When a complex of Si incorporated on the In sublattice and Zn incorporated on the In sublattice in cubic In₂O₃ (charge 0, C1 symmetry, local vibrational mode: the highest of 4 found about its light atoms, mainly a stretch of O-Si) is calculated with HSE06 at r2SCAN's lattice (remark: its lab check passed, but had no case like this; the structure may be metastable in r2SCAN), the harm. freq. is 827 cm-1.
When Na on Mg's site next to interstitial H in MgO (Fm-3m) (charge 0, Cs symmetry, local vibrational mode: the 3rd highest of 3, a bend or wag of H across its bond to O) is calculated with RPBE at r2SCAN's lattice, the harm. freq. is 933 cm-1.
We ran LAK on r2SCAN geometries on a Ga atom (neighbours O at 1.81, 1.85 and 1.85 Å; nearest metal In at 2.97 Å; 1.63 Å from the defect) at an O vacancy with one H 2.3 Å away (charge 0; as H on metal; the missing O was bonded to 2 In and 1 Ga; the metals nearest to the vacant site are Ga at 1.6 Å, In at 1.9 Å, In at 3.3 Å, In at 3.4 Å and Ga at 3.6 Å) in amorphous indium gallium zinc oxide with an atomic ratio of In:Ga:Zn = 2:3:1 (remark: not checked against measurements; a learned potential made the glass; the isotropic part lacks core polarization; this form is never the stable one in HSE06) and found that its ⁶⁹Ga Fermi-contact hyperfine constant is 963 MHz, its smallest-magnitude ⁶⁹Ga A-tensor principal value is 901 MHz, its principal ⁶⁹Ga HFCC (middle in magnitude) is 907 MHz and its ⁶⁹Ga hyperfine tensor eigenvalue of greatest magnitude is 1082 MHz.
We ran r2SCAN+rVV10 on rescaled PBEsol geometries on a (855) slab of W (Im3̄m, #229) (off-cut from (211), not reconstructed) (remark: not checked against measurements; run without spin, though a magnetic state lies lower) and found that its electron work function is 4.3 eV. In experiments on W (bcc, Im-3m), the work function is 4.5 eV.
When Ar at the Σ7 (321)[-111] symmetric tilt grain boundary in bcc Mo (one solute atom per 0.93 nm²) is calculated with r2SCAN (remark: not checked against measurements), the solute energy at the fracture surface, left in place after cleavage, relative to substitutional solution in bulk Mo (negative = segregates) is -6.90 eV.
When the reaction Ge-S + H2S → Ge-SH + H-S of one molecule with one Ge-S bond in non-crystalline GeS₂ (in the pre-reactive complex for attack at Ge in 4-fold S coordination, at a typical 2.21 Å bond to a leaving S that links 2 Ge at an angle of 98°) is calculated with r2SCAN+rVV10 (remark: a learned potential made the glass), the net atomic charge on the attacked Ge (Bader) is 1.35 e, the AIM charge on the departing sulfur atom is -0.71 e, the atoms-in-molecules (AIM) net charge of the molecule's sulfur is 0.03 e and the Bader charge q(H) of the transferred atom is -0.02 e.
When Ir on Ga's site in CuAu-I ordered InGaAs2 (P-4m2) (an ordered alloy, in its lowest form at each charge) is calculated with DD-r2SCAN (remark: the spin is unsure; not checked against measurements), the lowest principal value of the force dipole tensor at defect charge q = 0 (positive when it dilates the crystal) is -4.6 eV, the intermediate principal elastic dipole component, charge 0 (sign convention: positive = expansive) is 0.3 eV and the largest principal value of the elastic dipole tensor in charge state 0 (positive for lattice expansion) is 0.3 eV.
We ran harmonic transition-state theory on rev-vdW-DF2 on the reaction TiCp2* + H* → Ti(Cp)* + CpH* on Si-terminated TiSi(210) (axes b < c < a) (remark: this method missed its lab check on barriers; the path may rise further; only an estimate, as no saddle converged) and found that its log10 of the reverse rate constant in s⁻¹ at 300 °C, per site at unit coverages is 3.8.
When a complex of N incorporated on the C sublattice and P incorporated on the Si sublattice in 4H-CSi (4H polytype, charge 0, Cs symmetry, local vibrational mode: the highest of 3, mostly of atoms other than the defect's P and N, in a phonon gap) is calculated with HSE06 at r2SCAN's lattice (remark: its lab check passed, but had no case like this), the harm. freq. is 705 cm-1.
We ran r2SCAN on r2SCAN+rVV10 geometries on a C atom (in C5H14OSbSiTe; bonded to 3 H and C) of the adsorbed product of the step O-Sb(OEt)2* + Te(SiMe3)2 → O-Sb(OEt)(Te(SiMe3))* + SiMe3(OEt) (earlier: Sb(OEt)3 binds at O-H and loses OEt as EtOH) on α-cristobalite SiO2(101) with 4.9 single silanols per nm² (coverage 0.61 per nm²) (remark: the product may have lower forms) and found that its ground-state QTAIM charge of C is 0.07 e.
When Bi incorporated on the Zr sublattice in m-O₂Zr (total spin moment of 0 μB in the +1 charge state and 1 μB in the 0 charge state) is calculated with DD-r2SCAN (remark: one charge is never the lowest (negative U); the host also self-traps holes; such barriers missed their lab check, and real ones can be far lower), the classical hole capture barrier at charge 0 from the configuration coordinate diagram is 0.59 eV and the hole capture barrier from Marcus theory (initial charge state 0) is 0.41 eV.
We ran PBEsol on HSE06 geometries on Os incorporated on the Ga sublattice in wurtzite GaN (charge 0, spin 1/2, about Cs symmetry, nucleus: Ga with 4 N at 1.93 to 1.95 Å, 3.13 Å from the atom with the most spin, mean of 2 alike) (remark: the isotropic part lacks core polarization) and found that its isotropic hf interaction constant a of ⁶⁹Ga is -18.8 MHz and its anisotropic part (A∥ − a_iso)/2 of the ⁶⁹Ga hyperfine interaction is 3.21 MHz.
When an O atom (bonded to 3 Ga; 3.20 Å from the defect) at an O vacancy holding one H (charge -1; as H on metal; the missing O was bonded to 2 Ga and 2 Zn; nearest metals Zn at 1.6 Å, Ga at 1.8 Å, Ga at 2.1 Å, Zn at 2.2 Å and Ga at 3.2 Å) in amorphous ternary oxide containing gallium and zinc in a mole ratio of 5 to 1 is calculated with r2SCAN (remark: such values missed their lab check; a learned potential made the glass; metals trap two of the electrons), the ¹⁷O quadrupole coupling C_Q (eQV_zz/h) is 5.66 MHz and the quadrupolar asymmetry parameter ηQ is 0.12.
When the gas-phase protolysis AlHF2 + H2 → AlH2F + HF is calculated with ωB97M-V//ωB97X-D3(BJ), the molar reaction enthalpy ΔrH at T = 298 K is 173.1 kJ mol⁻¹, the reaction Gibbs energy ΔrG at 100 °C and 1 bar is 165.9 kJ mol⁻¹, the reaction Gibbs energy ΔrG at 200 °C and 1 bar is 164.2 kJ mol⁻¹, the reaction Gibbs energy ΔrG at 300 °C and 1 bar is 162.6 kJ mol⁻¹ and the reaction Gibbs energy ΔrG at 400 °C and 1 bar is 161.1 kJ mol⁻¹.
When a complex of Fe incorporated on the Ga sublattice and Li incorporated on the Ga sublattice in monoclinic Ga₂O₃ (charge -2, spin 5/2, on the Ga site with 6 O at a mean 2.00 Å and the Ga site with 6 O at a mean 2.00 Å, about C1 symmetry, nucleus: O with 2 Ga at 1.81 to 1.93 Å, 1 Fe at 2.01 Å and 1 Li at 2.28 Å, 2.01 Å from the atom with the most spin) is calculated with HSE06, the isotropic part of the ¹⁷O hyperfine tensor is -13.1 MHz, the axial component of the ¹⁷O hyperfine tensor, (A∥ − A_iso)/2 is -2.51 MHz, the ¹⁷O quadrupole coupling constant is 4.39 MHz, the electric field gradient asymmetry parameter is 0.82, the net unpaired spin inside the atomic Voronoi polyhedron is 0.103 electrons and the site-projected net spin of s character (PAW sphere) is 0.008 electrons.
We ran r2SCAN on a complex of substitutional Sn and substitutional Te in diamond cubic Si (total spin moment of 0 μB in the +2 charge state and 1 μB in the +1 charge state) (remark: depends on the cell's size) and found that its mass-weighted structural difference ΔQ = (Σ mi ΔR_i²)^½ between charge states +2 and +1 is 0.76 amu^½ Å and its largest atomic displacement between the +2 and +1 charge states is 0.04 angstrom.
When an O atom (bonded to 3 In and 1 Zn; 2.37 Å from the defect) at an O vacancy with two H 4.1 and 4.2 Å away (charge 0; as two H on metals; the missing O was bonded to 4 In; the metals nearest to the vacant site are In at 2.3 Å, In at 2.6 Å, In at 2.6 Å, In at 2.8 Å and Zn at 3.0 Å) in amorphous ternary oxide containing indium and zinc in a mole ratio of 1 to 2 is calculated with HSE06 on r2SCAN geometries (remark: such values missed their lab check; a learned potential made the glass), the ¹⁷O quadrupole coupling C_Q (eQV_zz/h) is 3.21 MHz.
We ran HISS on Li on Zn's site next to interstitial F in InGaZnO4 (P2/m) (with its cations ordered, net spin 3 μB at charge +1 and 2 μB at charge 0, in a metastable form at charge 0) (remark: the same atoms are lower as another defect) and found that its mass-weighted structural difference ΔQ = (Σ mi ΔR_i²)^½ between charge states +1 and 0 is 4.27 amu^½ Å and its largest atomic displacement between the +1 and 0 charge states is 0.32 angstrom.
We ran r2SCAN+rVV10 on the reaction Cl(g) + H* → HCl(g) (abstraction by a radical) at a surface Si atom on H-passivated Si(111) (cell area 1.15 nm²) (remark: its k-points omit Γ, so the gap may be too wide; other bonds change too) and found that its highest occupied level of the slab relative to the vacuum level after the reaction and removal of any gaseous product is -5.02 eV and its post-reaction slab LUMO (vs. vacuum, any volatile product removed) is -3.96 eV.
We ran PBE0-D3(BJ) on r2SCAN+rVV10 geometries on one Kr atom in non-crystalline HfAl₂O₅ (at one cell's bottleneck, in a ring of 4 Al, 2 Hf and 6 O atoms, centred 1.54 Å from the nearest atom of the undisturbed glass, closest contact Kr to O 2.54 Å) (remark: not checked against measurements; a learned potential made the glass; bonds of the glass change; a lower path may be missing) and found that its percolation barrier for permeation through the glass, measured from the free gas is 5.53 eV and its overall diffusion barrier along the optimal minimum-energy path (MEP) through the glass, referenced to the lowest-energy site is 4.08 eV.
We ran r2SCAN+rVV10 on the reaction O-H* + GaCl3 → O-GaCl2* + HCl (first ligand exchange) on hydroxylated rutile SnO2(110), with 4.7 terminal OH and 4.7 bridging OH per nm² (1.29 nm² cell) (remark: this method missed its lab check on barriers; a lower path may exist; other bonds change too; sensitive to the slab's thickness) and found that its activation barrier relative to the adsorbed state is 1.18 eV and its overall reaction barrier, maximum energy rise from any state to a subsequent state, including product desorption is 1.42 eV.
When a single Co atom adsorbed on a pseudomorphic Cu bilayer on Rh(111) is calculated with r2SCAN+rVV10 (remark: this method missed its lab check on metal adatoms; the program warned about an electronic state; the slab's magnetism may be an artefact; the added element's arrangement is assumed), the energy change on adsorbing an isolated atom on the surface (negative if bound) is -3.123 eV.
We ran ωB97X-D3(BJ) on the transition state for the gas-phase ligand-exchange reaction RhCl₃ + SiH(CH₃)₃ → RhHCl₂ + SiCl(CH₃)₃ (S = 0 pathway) and found that its Si···Cl separation in the nascent bond is 2.73 angstrom and its Mayer's bond order for the nascent silicon-chlorine bond is 0.26.
We ran PBEsol ΔSCF on r2SCAN geometries on an O atom (bonded to 3 Al at 1.75 to 1.84 Å; 2.8 Å from the defect's centre; 3.6 Å into the amorphous Al2O3 from the electrode's outer plane) at interstitial O (2.0 Å into the amorphous Al2O3 from the electrode's outer plane) in a stack of TaN(001)/amorphous Al₂O₃/TaN(001) with an excess of 4.8 O atoms nm⁻² (remark: atoms' shifts narrowly missed their lab check; one small model of the interface; the stack has a lower, rebuilt form; includes a wider rearrangement of the stack; atoms move off their sites) and found that its O 1s binding energy shift with respect to the same atom without the defect is 0.62 eV, its contribution of initial-state effects to the oxygen 1s XPS shift compared with the same atom without the defect is -0.87 eV and its O 1s chemical shift due to final-state effects, relative to the same atom in the defect-free system is 1.49 eV.